formula & symmetry & system & theory & density [g/cm³] & cohesive energy [eV/atom] & states at Fermi level [per eV per atom] \\
\hline
Re27N8 & P-6m2 & no spin & r2SCAN & 19.51 & 6.99 & 0.457 \\